First-principles data

HSE06 predicts that trigonal thallium erbium vanadium oxide (Tl₃ErV₂O₈) (P-3m1) has a largest spin moment on one atom of 2.957 μB.
HSE06 predicts that Cu2Co2TeO6 (C2/m) has a largest spin moment on one atom of 2.710 μB.
HSE06 predicts that trigonal zirconium molybdenum chromium nitride (ZrMo₂CrN₄) (P3m1) has a largest spin moment on one atom of 2.774 μB.
HSE03 gives orthorhombic tantalum cobalt selenide (TaCoSe₅) (Cmcm) (cell parameters taken from TaCoTe₅) a largest spin moment on one atom of 2.098 μB.